First-principles data

When the aqueous-phase hydrolysis of the Ge-Si linkage by H<sub>3</sub>O⁺ in the GeH<sub>2</sub>(OH)-SiH<sub>3</sub> cluster representing SiGe (3 further explicit waters, etchant at 1 mol/L, direct path with no adduct) is calculated with DLPNO-CCSD(T)/CBS//B3LYP-D4 plus ωB97M-V/SMD solvation (remark: this method missed its lab check; the change with temperature is unreliable; probably too high, as the hydronium must stay beside the bond; ωB97M-V's barriers for Ge and SiGe are far above those from measured etch rates), the common logarithm of the transition-state theory (TST) rate per bond per second in 1 molar etchant at 80 °C is -20.8 and the common logarithm of the transition-state theory (TST) rate per bond per second in 1 molar etchant at 160 °C is -16.4. We ran PBE0-D3(BJ)/SMD//B3LYP-D4 on Si-O bond cleavage of Si(OH)<sub>2</sub>-O in ring Si(OH)<sub>2</sub>O(SiH<sub>2</sub>O)<sub>2</sub> (strained-SiO<sub>2</sub> cluster model) by H2O with NH<sub>3</sub> assistance, in aqueous solution (3 further explicit waters, etchant at 1 mol/L, associative path) (remark: this method missed its lab check; the change with temperature is unreliable) and found that its common logarithm of the transition-state theory (TST) rate per bond per second in 1 molar etchant at 80 °C is 3.9. We ran PBE0-D3(BJ)/SMD//B3LYP-D4 on the aqueous cleavage of the Zr-O bond of Zr(OH)3-OZr(OH)3 (a cluster model of ZrO2) by water (no further explicit waters, etchant at 1 mol/L, hydrolysis) (remark: this method missed its lab check; the change with temperature is unreliable; the metal has fewer neighbors than in many solids, so may react far more easily than its film; the metal may hold too few waters; ωB97M-V's barriers on metals are below measured ones; forms with a further bridge, which can be much lower, were left out) and found that its log₁₀(k<sub>TST</sub>/s⁻¹) per bond (pure H₂O, 80 °C) is 4.9 and its log₁₀(k<sub>TST</sub>/s⁻¹) per bond (pure H₂O, 160 °C) is 6.2. When the aqueous cleavage of the Si-N bond of Si(NH2)(OH)2-NHSiH3 (a cluster model of silicon nitride) by HF2⁻ with NH4⁺ (3 further explicit waters, etchant at 1 mol/L, its parts already together, associative path) is calculated with ωB97M-V/C-PCM//B3LYP-D4 (remark: this method missed its lab check; the change with temperature is unreliable; probably overstates the barrier, as another protonated group would leave first; ωB97M-V's Si-N barriers are far below those from measured etch rates), the common logarithm of the transition-state theory (TST) rate per bond per second with 1 molar pre-associated etchant at 80 °C is 4.1. We ran PBE0-D3(BJ)/SMD//B3LYP-D4 on Zr-O bond breaking by H<sub>2</sub>O<sub>2</sub>(aq), without O-O scission, in ZrO<sub>2</sub> modeled as a ZrF<sub>3</sub>-OZr(OH)<sub>3</sub> cluster (3 further explicit waters, etchant at 1 mol/L, a path on which the metal first binds the new group) (remark: this method missed its lab check; the change with temperature is unreliable; the metal has fewer neighbors than in many solids, so may react far more easily than its film; the metal may hold too few waters; ωB97M-V's barriers on metals are below measured ones; forms with a further bridge, which can be much lower, were left out) and found that its common logarithm of the transition-state theory (TST) rate per bond per second in 1 molar etchant at 80 °C is 5.9. We ran PBE0-D3(BJ)/SMD//B3LYP-D4 on the aqueous-phase attack of the OH⁻ ion that cleaves the Si–N bond of SiF<sub>3</sub>-NHSiH<sub>3</sub> (a cluster representing silicon nitride) (2 further explicit waters, etchant at 1 mol/L, associative path) (remark: this method missed its lab check; the change with temperature is unreliable; ωB97M-V's Si-N barriers are far below those from measured etch rates) and found that its common logarithm of the transition-state theory (TST) rate per bond per second in 1 molar etchant at 80 °C is 5.1. When Ge–Si bond cleavage in Ge(SiH<sub>3</sub>)<sub>3</sub>-SiH<sub>3</sub> (SiGe cluster model) by HF<sub>2</sub>⁻ and NH<sub>4</sub>⁺ in aqueous solution (3 further explicit waters, etchant at 1 mol/L, its parts already together, direct path with no adduct) is calculated with LC-ωPBE-D3(BJ)/SMD//B3LYP-D4 (remark: this method missed its lab check; the change with temperature is unreliable; ωB97M-V's barriers for Ge and SiGe are far above those from measured etch rates), the common logarithm of the transition-state theory (TST) rate per bond per second with 1 molar pre-associated etchant at 80 °C is -17.6. We ran LC-ωPBE-D3(BJ)/SMD//B3LYP-D4 on H<sub>3</sub>PO<sub>4</sub>-assisted hydrolysis of the Si–N bond in the SiCN cluster model Si(OH)<sub>3</sub>-N(CH<sub>3</sub>)SiH<sub>3</sub> in aqueous solution (3 further explicit waters, etchant at 1 mol/L, associative path) (remark: this method missed its lab check; the change with temperature is unreliable; another of the molecules may react from a side branch more easily; ωB97M-V's Si-N barriers are far below those from measured etch rates) and found that its common logarithm of the transition-state theory (TST) rate per bond per second in 1 molar etchant at 80 °C is 6.2 and its common logarithm of the transition-state theory (TST) rate per bond per second in 1 molar etchant at 160 °C is 5.4. We ran r²SCAN-D4/SMD//B3LYP-D4 on the splitting of the silicon–oxygen bond in SiF<sub>3</sub>-OH by the joint action of H<sub>3</sub>PO<sub>4</sub> and the H<sub>3</sub>O⁺ cation in water (3 further explicit waters, etchant at 1 mol/L, its parts already together, associative path) (remark: this method missed its lab check; the change with temperature is unreliable) and found that its common logarithm of the transition-state theory (TST) rate per bond per second with 1 molar pre-associated etchant at 80 °C is 3.4 and its common logarithm of the transition-state theory (TST) rate per bond per second with 1 molar pre-associated etchant at 160 °C is 3.1. We ran ωB97M-V/C-PCM//B3LYP-D4 on the aqueous Si(GeH<sub>3</sub>)<sub>3</sub>-OH + F⁻ reaction (Si–O cleavage, SiGe cluster model) (3 further explicit waters, etchant at 1 mol/L, associative path) (remark: this method missed its lab check; the change with temperature is unreliable) and found that its common logarithm of the transition-state theory (TST) rate per bond per second in 1 molar etchant at 80 °C is -0.9. We ran LC-ωPBE-D3(BJ)/SMD//B3LYP-D4 on the aqueous cleavage of the Cd-S bond of Cd(OH)(H2O)2-SH (a cluster model of CdS) by H3PO4 (3 further explicit waters, etchant at 1 mol/L, direct path with no adduct) (remark: this method missed its lab check; the change with temperature is unreliable; the metal has fewer neighbors than in many solids, so may react far more easily than its film; the metal may hold too few waters; ωB97M-V's barriers on metals are below measured ones) and found that its common logarithm of the transition-state theory (TST) rate per bond per second in 1 molar etchant at 80 °C is 5.4 and its common logarithm of the transition-state theory (TST) rate per bond per second in 1 molar etchant at 160 °C is 7.1. When the aqueous cleavage of the Si-O bond of SiH2(SiH3)-OH (a cluster model of silicon) by F⁻ (3 further explicit waters, etchant at 1 mol/L, associative path) is calculated with ωB97M-V/SMD//B3LYP-D4 (remark: this method missed its lab check; rough, as its top isn't a saddle), the common logarithm of the transition-state theory (TST) rate per bond per second in 1 molar etchant at 25 °C is -2.7 and the decimal logarithm of the second-order Eyring rate coefficient per bond in dm³ mol⁻¹ s⁻¹ at 25 °C and infinite dilution is -2.7. We ran LC-ωPBE-D3(BJ)/SMD//B3LYP-D4 on Si-Si bond breaking in SiH<sub>2</sub>-Si by OH⁻/N(CH<sub>3</sub>)<sub>4</sub>⁺ in water, edge site, ten-atom Si cage with H termination, (100)-face cluster model (3 further explicit waters, etchant at 1 mol/L, its parts already together, associative path) (remark: this method missed its lab check; the change with temperature is unreliable) and found that its common logarithm of the transition-state theory (TST) rate per bond per second with 1 molar pre-associated etchant at 80 °C is 2.9. When aqueous V-O scission with HCl as the etching species (VO(OH)<sub>2</sub>-OVO(OH)<sub>2</sub> cluster for V<sub>2</sub>O<sub>5</sub>) (3 further explicit waters, etchant at 1 mol/L, its parts already together, a path on which the metal first binds the new group) is calculated with PBE0-D3(BJ)/SMD//B3LYP-D4 (remark: this method missed its lab check; the change with temperature is unreliable; the metal has fewer neighbors than in many solids, so may react far more easily than its film; the metal may hold too few waters; ωB97M-V's barriers on metals are below measured ones; forms with a further bridge, which can be much lower, were left out), the common logarithm of the transition-state theory (TST) rate per bond per second with 1 molar pre-associated etchant at 80 °C is 4.1. We ran r²SCAN-D4/SMD//B3LYP-D4 on In–O bond cleavage by F⁻ in the indium silicate cluster model In(OH)<sub>2</sub>(H<sub>2</sub>O)-OSi(OH)<sub>3</sub> in aqueous solution (3 further explicit waters, etchant at 1 mol/L, a path on which the metal first binds the new group) (remark: this method missed its lab check; the change with temperature is unreliable; the metal has fewer neighbors than in many solids, so may react far more easily than its film; the metal may hold too few waters; ωB97M-V's barriers on metals are below measured ones; forms with a further bridge, which can be much lower, were left out) and found that its common logarithm of the transition-state theory (TST) rate per bond per second in 1 molar etchant at 80 °C is 9.4. We ran ωB97M-V/SMD//B3LYP-D4 on the Ge(SiH<sub>3</sub>)<sub>2</sub>(OH)-GeH<sub>3</sub> + H<sub>2</sub>O<sub>2</sub> reaction in water (Ge-Ge bond oxidation, SiGe cluster model) (3 further explicit waters, etchant at 1 mol/L, one-step oxidation) (remark: this method missed its lab check; ωB97M-V's barriers for Ge and SiGe are far above those from measured etch rates) and found that its common logarithm of the transition-state theory (TST) rate per bond per second in 1 molar etchant at 25 °C is -13.3 and its decimal logarithm of the second-order Eyring rate coefficient per bond in dm³ mol⁻¹ s⁻¹ at 25 °C and infinite dilution is -13.3.